Computed values

According to one-shot HSE06 on r²SCAN+rVV10 orbitals and geometries, an antipolar Pbca HfO2 (100) slab in vacuum (6 cation layers) (indexed on a 10.0 × 5.2 × 5.0 Å cell, with 2 HF taken up on each face per 26 Å² cell) (remark: not checked against measurements) has a surface energy (mean of both faces, relative to the crystal and free HF at 0 K) of -0.81 J/m2, an energy relative to the bulk monoclinic (P21/c) phase and free HF at 0 K of -164.4 meV per cation, an energy of the crystal that it was cut from relative to the bulk monoclinic (P21/c) phase of 56.9 meV per cation and an energy change from the bare film (per HF taken up, negative if favorable) of -2.270 eV. At the r²SCAN ΔSCF on r²SCAN+rVV10 geometries level, a surface Ru atom (bonded to H, O and 9 Ru; 1.1 Å below the adsorbate-free surface's top heavy atom; one of 2 alike) beside reacted SiHCl3 (split into Cl2Si (on O and Ru), H (on Ru) and Cl (on Ru)) on (2×2)-O/Ru(0001) (0.25 ML, hcp hollow) (coverage 0.99 per nm²) (remark: its lab check passed, but had no case like this; other products may be lower) shows a core-level Ru 3d5/2 binding energy (from the Fermi level, calibrated to one measured line) of 280.04 eV, a core-level Ru 3d5/2 binding-energy shift (relative to the substrate's own line) of 0.04 eV, an initial-state part of the Ru 3d5/2 shift (relative to the substrate's own line) of 0.12 eV and a final-state (screening) part of the Ru 3d5/2 shift (relative to the substrate's own line) of -0.08 eV. According to LAK on r²SCAN geometries, an O atom (bonded to 4 In; 3.08 Å from the defect) at an O vacancy (charge 0; the missing O was bonded to 4 In; nearest metals In at 1.6 Å, In at 1.8 Å, In at 2.2 Å, In at 2.5 Å and In at 3.6 Å) in amorphous In2O3 (a-In2O3) (remark: such values missed their lab check; a learned potential made the glass) has a quadrupole coupling C_Q of ¹⁷O of -2.22 MHz. At the DFT (r2SCAN) level, interstitial O in amorphous In-Zn oxide (In:Zn = 1:2) (at a site where it rests at charge 0 as a peroxide ion, with O bonded to Zn at 1.94 Å, In at 2.29 Å, In at 2.55 Å, and O bonded to Zn at 1.99 Å, In at 2.18 Å, Fermi level at the conduction band minimum, against ½O2) (remark: a learned potential made the glass; not checked against measurements, and a related check on crystals missed; one site in one model) shows a formation energy (charge 0) of 0.73 eV and a formation energy (charge -2) of -1.18 eV. According to DFT (r2SCAN), Cu substituting for Co at the coincidence interface of Si-terminated CoSi2(111) with Ta-terminated WC-type TaN(0001) (substituting on the most compressed Co site, one solute atom per 0.86 nm², matched at 7:12 surface cells, rotated by 10.9°, TaN strained by -2.2% and -2.2%) (remark: not checked against measurements; an idealized interface, with no sites tried inside the TaN) has a segregation energy from a substitutional site in bulk CoSi2 (negative if bound) of 0.32 eV. At the DFT (r2SCAN) level, C replacing Al paired with Ca replacing Al (C_Al–Ca_Al) in alpha-alumina (charge 0, C1 symmetry, local vibrational mode: the 3rd highest of 3, mostly of atoms other than the defect's C) shows a share of the mode's kinetic energy (on an O 1.33 Å from the defect's C) of 0.37, a share of the mode's kinetic energy (on an O 1.25 Å from the defect's C) of 0.28, a share of the mode's kinetic energy (on an O 1.29 Å from the defect's C) of 0.27 and a share of the mode's kinetic energy (on the defect's C) of 0.06. At the hybrid DFT (HSE06) level, a Si dangling bond (backed by three Si) near the interface of HfSiO4 on Si(001) (0.6 Å into the Si from interface 1, the upper (001) face of Si against HfSiO4, total charge 0, reaction: Si• + H2O → Si-OH + H) (remark: one path at one site in one model; the released atom ends up bonded, not free; an end point may not be fully relaxed; the path dips below its start; the path dips below its end; the reactants have a lower arrangement; the products have a lower arrangement; not checked against measurements) shows a reaction energy (final less initial state) of 0.16 eV. At the detailed balance with unit sticking on RPBE//rev-vdW-DF2 level, PF3 adspecies on the Si termination of Mo3Si(110) (remark: the same calculation in rev-vdW-DF2 missed its lab check on binding energies) shows a log10 of the desorption rate constant in s⁻¹ (200 °C) of 8.3, a log10 of the desorption rate constant in s⁻¹ (300 °C) of 9.7 and a log10 of the desorption rate constant in s⁻¹ (400 °C) of 10.6. According to DFT (r2SCAN), a Zn atom (bonded to 4 O; 3.40 Å from the defect) at an O vacancy holding one H (charge +1; as H on metal; the missing O was bonded to 2 In and 1 Zn; nearest metals Zn at 2.1 Å, In at 2.1 Å, In at 2.1 Å, Ga at 3.0 Å and Zn at 3.5 Å) in non-crystalline InGaZnO4 formed by cooling at 3 kelvin per picosecond (remark: such values missed their lab check; a learned potential made the glass) has a quadrupole coupling C_Q of ⁶⁷Zn of -26.0 MHz and a field-gradient asymmetry η of 0.77. According to hybrid DFT (HSE06), a Si dangling bond (backed by two O and one Ge) with added OH near the interface of SiO2 on Ge(001) (1.1 Å into the amorphous SiO2 from interface 2) (remark: one site in one model; shallow levels aren't counted; a lower structure may be missing) has a stable charge across the gap of Ge of 0.00 e. At the hybrid DFT (HSE06) level, Zn-Zr co-doped wurtzite GaN with 4.17% Zn and 4.17% Zr on the cation sites (stress-free, one quasi-random Ga44Zn2Zr2N48 cell, single domain) (remark: not checked against measurements) shows a piezoelectric constant e33 of 0.89 C/m², a piezoelectric constant e31 of -0.43 C/m², a piezoelectric constant e15 of -0.29 C/m² and a piezoelectric constant e31,f of a clamped film of -0.68 C/m². According to ωB97X-D3(BJ), gaseous NbO(OH)⁻ (quartet, anion of: hydroxooxoniobium) (remark: a ground state's spin is unsure) has a harmonic wavenumber (mode 1 of 6 in ascending order) of 158 cm-1, a harmonic wavenumber (mode 2 of 6 in ascending order) of 287 cm-1, a harmonic wavenumber (mode 3 of 6 in ascending order) of 431 cm-1, a harmonic wavenumber (mode 4 of 6 in ascending order) of 558 cm-1, a harmonic wavenumber (mode 5 of 6 in ascending order) of 921 cm-1 and a harmonic wavenumber (mode 6 of 6 in ascending order) of 3957 cm-1. According to rev-vdW-DF2, a pseudomorphic Cu film on Mo(100) (remark: the same calculation in r2SCAN+rVV10 missed its lab check on wetting) has an energy per atom to add monolayer 1 from the unstrained bulk metal (negative if it wets) of -0.34 eV, an energy per atom to add monolayer 2 from the unstrained bulk metal of -0.15 eV, an energy per atom to add monolayer 3 from the unstrained bulk metal of 0.16 eV, a change in surface energy from the first monolayer, against the bulk metal of -0.55 J/m², a binding energy per atom of the first monolayer against free atoms (positive if bound) of 3.94 eV and an energy per atom to bury the first monolayer under the substrate's top layer of 1.28 eV. At the HSE06 (partly with r²SCAN force constants) + T-matrix and Boltzmann transport level, As replacing O (As_O) in beta-gallium oxide in C2/m, no. 12 (threefold (two tetrahedral Ga neighbors) O site, charge -1, As relaxed off the site, no free-carrier scattering, 1e20 defects/cm³, averaged over directions) (remark: the same calculation in r2SCAN missed its lab check on dopants that give free carriers; the defect's scattering is probably a little low) shows a lattice thermal conductivity at 300 K (with only the defect's force-constant change) of 12.6 W/(m K). According to rev-vdW-DF2, 4-atom Ni cluster on α-SiO2(101) (cristobalite) with a surface F density of 4.9 nm⁻² (lowest form found, unreacted with the surface) (remark: the same calculation in r2SCAN+rVV10 missed its lab check) has an energy per atom relative to the bulk metal of 2.42 eV. According to PBE0-D3(BJ)//ωB97X-D3(BJ), the gas-phase dissociative electron attachment e⁻ + MgH(NMe2) → Mg(NMe2) + H⁻ (remark: not checked against measurements) has a thermochemical threshold energy at 0 K of 2.19 eV.